Formula  Symmetry  Theory  Result
C12H8Cl2O9Pb2S2  #2  r2SCAN+rVV10 shifted to the HSE06 gap  refractive index extrapolated to infinite wavelength 1.87; ε∞ 3.48; n at 589 nm 1.92; birefringence in the long-wavelength limit 0.337; double refraction for 589 nm light 0.386; Abbe number Vd 21
Cu2MgMn3O8  P4332  r2SCAN+U shifted to the HSE06 gap  refractive index extrapolated to infinite wavelength 3.65; ε∞ 13.3; n at 589 nm 1.98; photon energy at which the direct absorption coefficient reaches 1 μm⁻¹ 1.05 eV; calculated energy difference ΔE (absorption onset minus band gap) 0.23 eV; photon energy at which the direct absorption coefficient reaches 10 μm⁻¹ 1.20 eV
CuBaF5  #12  r2SCAN shifted to the HSE06 gap  refractive index extrapolated to infinite wavelength 1.74; ε∞ 3.02; n at 589 nm 1.80; birefringence in the long-wavelength limit 0.216; double refraction for 589 nm light 0.286; Abbe number Vd 14
In3PbNa3Br8  #166  r2SCAN+rVV10 shifted to the HSE06 gap  refractive index extrapolated to infinite wavelength 2.05; ε∞ 4.18; n at 589 nm 2.14; birefringence in the long-wavelength limit 0.045; double refraction for 589 nm light 0.047; Abbe number Vd 14
CrIn3Tl3Br8  #12  r2SCAN+U+rVV10 shifted to the HSE06 gap  refractive index extrapolated to infinite wavelength 2.12; ε∞ 4.49; n at 589 nm 2.24; birefringence in the long-wavelength limit 0.048; double refraction for 589 nm light 0.052; photon energy at which the direct absorption coefficient reaches 1 μm⁻¹ 2.36 eV
TaSn2Tl3S6  #12  r2SCAN+rVV10 shifted to the HSE06 gap  refractive index extrapolated to infinite wavelength 3.84; ε∞ 14.8; n at 589 nm 3.01; birefringence in the long-wavelength limit 0.751; double refraction for 589 nm light 1.540; photon energy at which the direct absorption coefficient reaches 1 μm⁻¹ 1.05 eV
ZnY6Ge2S14  #143  r2SCAN shifted to the HSE06 gap  refractive index extrapolated to infinite wavelength 2.56; ε∞ 6.55; n at 589 nm 2.71; birefringence in the long-wavelength limit 0.035; double refraction for 589 nm light 0.042; Abbe number Vd 14
AgTaO3  Pnma  r2SCAN shifted to the HSE06 gap  refractive index extrapolated to infinite wavelength 2.30; ε∞ 5.28; n at 589 nm 2.39; birefringence in the long-wavelength limit 0.004; double refraction for 589 nm light 0.008; Abbe number Vd 18
Rh2Cs3H9  #194  r2SCAN shifted to the HSE06 gap  refractive index extrapolated to infinite wavelength 1.80; ε∞ 3.24; n at 589 nm 1.85; birefringence in the long-wavelength limit 0.161; double refraction for 589 nm light 0.191; Abbe number Vd 21
C2H6ClN3OS  #14  r2SCAN+rVV10 shifted to the HSE06 gap  refractive index extrapolated to infinite wavelength 1.76; ε∞ 3.10; n at 589 nm 1.79; birefringence in the long-wavelength limit 0.137; double refraction for 589 nm light 0.148; Abbe number Vd 31
NdFr3Sb2O6  #164  r2SCAN shifted to the HSE06 gap  refractive index extrapolated to infinite wavelength 1.91; ε∞ 3.66; n at 589 nm 1.97; birefringence in the long-wavelength limit 0.069; double refraction for 589 nm light 0.082; Abbe number Vd 22
Bi2NaSbO6  #146  r2SCAN shifted to the HSE06 gap  refractive index extrapolated to infinite wavelength 2.18; ε∞ 4.76; n at 589 nm 2.26; birefringence in the long-wavelength limit 0.045; double refraction for 589 nm light 0.056; Abbe number Vd 21
Sm4Si2O7S3  #141  r2SCAN shifted to the HSE06 gap  refractive index extrapolated to infinite wavelength 2.17; ε∞ 4.70; n at 589 nm 2.24; birefringence in the long-wavelength limit 0.002; double refraction for 589 nm light 0.000; Abbe number Vd 22
K3SbBr2F6  #12  r2SCAN shifted to the HSE06 gap  refractive index extrapolated to infinite wavelength 1.47; ε∞ 2.16; n at 589 nm 1.49; birefringence in the long-wavelength limit 0.016; double refraction for 589 nm light 0.017; Abbe number Vd 40
Pm2BaF8  #12  r2SCAN shifted to the HSE06 gap  refractive index extrapolated to infinite wavelength 1.55; ε∞ 2.41; n at 589 nm 1.56; birefringence in the long-wavelength limit 0.023; double refraction for 589 nm light 0.024; Abbe number Vd 95
ordered Mg0.5Hg0.5Cl2  #12  r2SCAN+rVV10 shifted to the HSE06 gap  refractive index extrapolated to infinite wavelength 1.88; ε∞ 3.53; n at 589 nm 1.92; birefringence in the long-wavelength limit 0.075; double refraction for 589 nm light 0.082; Abbe number Vd 28
LiPrHf2N4  Cmcm  r2SCAN shifted to the HSE06 gap  refractive index extrapolated to infinite wavelength 2.88; ε∞ 8.28; n at 589 nm 3.18; birefringence in the long-wavelength limit 0.252; double refraction for 589 nm light 0.751; photon energy at which the direct absorption coefficient reaches 1 μm⁻¹ 1.56 eV
Ni2Ti3V(PO4)6  P1  r2SCAN+U shifted to the HSE06 gap  refractive index extrapolated to infinite wavelength 1.89; ε∞ 3.56; n at 589 nm 1.80; birefringence in the long-wavelength limit 0.189; double refraction for 589 nm light 0.159; photon energy at which the direct absorption coefficient reaches 1 μm⁻¹ 1.52 eV
Pu3K4RbO12  #229  r2SCAN shifted to the HSE06 gap  refractive index extrapolated to infinite wavelength 2.07; ε∞ 4.30; n at 589 nm 2.25; photon energy at which the direct absorption coefficient reaches 1 μm⁻¹ 2.51 eV; calculated energy difference ΔE (absorption onset minus band gap) 0.29 eV; photon energy at which the direct absorption coefficient reaches 10 μm⁻¹ 2.75 eV
NaLi2RuH5  Immm  r2SCAN shifted to the HSE06 gap  refractive index extrapolated to infinite wavelength 2.01; ε∞ 4.03; n at 589 nm 2.07; birefringence in the long-wavelength limit 0.094; double refraction for 589 nm light 0.106; photon energy at which the direct absorption coefficient reaches 1 μm⁻¹ 2.99 eV
AgSr2P  #166  r2SCAN+rVV10 shifted to the HSE06 gap  refractive index extrapolated to infinite wavelength 3.05; ε∞ 9.29; n at 589 nm 4.01; birefringence in the long-wavelength limit 0.163; double refraction for 589 nm light 0.108; photon energy at which the direct absorption coefficient reaches 1 μm⁻¹ 1.25 eV
YHPo  #187  r2SCAN shifted to the HSE06 gap+SOC  refractive index extrapolated to infinite wavelength 3.26; ε∞ 10.6; n at 589 nm 3.94; birefringence in the long-wavelength limit 0.246; double refraction for 589 nm light 0.382; photon energy at which the direct absorption coefficient reaches 1 μm⁻¹ 1.73 eV
ordered Na1.5Li0.5RuO3  #12  r2SCAN shifted to the HSE06 gap  refractive index extrapolated to infinite wavelength 2.36; ε∞ 5.57; n at 589 nm 3.36; birefringence in the long-wavelength limit 0.645; double refraction for 589 nm light 2.359; photon energy at which the direct absorption coefficient reaches 1 μm⁻¹ 2.16 eV
Ni2SrTeO6  #146  r2SCAN+U shifted to the HSE06 gap  refractive index extrapolated to infinite wavelength 1.98; ε∞ 3.92; n at 589 nm 2.03; birefringence in the long-wavelength limit 0.028; double refraction for 589 nm light 0.029; Abbe number Vd 30